Simulation summary

| crystal | space group | case | theory | remark | result |
|---|---|---|---|---|---|
| α-B2O3 | P3121 | wavelength: 248, thickness: 2000, diameter: 50, bias: 3, gap: HSE06, bands: semilocal, hole mobility: 0.31 | a device simulation on DFT inputs | with an input set by hand | mobility of holes in the photodiode 0.3 cm²/(V s) |
| TlSn2Se3 | P-3m1 | (10-12) surface | r²SCAN+rVV10 | - | surface energy 0.32 J/m² |